Simulation summary

Formula & Space group & System & Functional & Remark & Top optical phonon [cm⁻¹] \\
\hline
CsO3RbSn2 & R-3m, rhombohedral & pressurized to 1.5 GPa & PBEsol & without LO-TO splitting & 689 \\
Pb2Ru & I4/mcm, tetragonal & pressurized to 3 GPa & PET-MAD-S 1.6 (machine-learned potential) & without LO-TO splitting & 178 \\